Calculated properties

LDA predicts that an isolated sheet of GeSe (germanium monoselenide) (+4.8% uniaxial strain along a shortest lattice vector) (remark: doubtful: the k-points may have missed a band edge, or a crossing of bands) has an ionization potential of 4.7 eV.
PBE gives an isolated sheet of WSSe (+1% biaxial strain in its plane) an ionization potential of 5.4 eV.
PBE gives an isolated sheet of MoSSe an ionization potential of 5.6 eV.
PBEsol gives an isolated sheet of W2S3Se (+1% uniaxial strain along a shortest lattice vector) (remark: doubtful) an ionization potential of 5.4 eV.
PBEsol predicts that an isolated sheet of ZrSSe (+1.5% biaxial strain in its plane) (remark: doubtful) has an ionization potential of 5.9 eV.
HSE06 gives an isolated sheet of Bi2SeTe2 an ionization potential of 5.9 eV.
r²SCAN gives an isolated sheet of As2STe2 (remark: doubtful) an ionization potential of 6.1 eV.
HSE06@PBE gives a sheet of GeBiInTe4 (remark: doubtful) an ionization potential of 5.5 eV.
PBEsol predicts that an isolated sheet of MoSeTe (remark: doubtful) has an ionization potential of 4.9 eV.
HSE06@PBE gives an isolated sheet of WTe2 (tungsten telluride) an ionization potential of 4.8 eV.
PBEsol gives a sheet of HfSSe an ionization potential of 5.7 eV.
rSCAN gives a sheet of BiSbTe3 (remark: doubtful) an ionization potential of 4.3 eV.
HSE06@PBE gives an isolated sheet of W2MoTe6 an ionization potential of 4.8 eV.
HSE06@PBE predicts that an isolated sheet of GeYSbSe4 has an ionization potential of 6.1 eV.
PBE predicts that an isolated sheet of CaO (calcia) has an ionization potential of 3.8 eV.
PBEsol predicts that an isolated sheet of WSeTe (+1% biaxial strain in its plane) (remark: doubtful) has an ionization potential of 5.4 eV.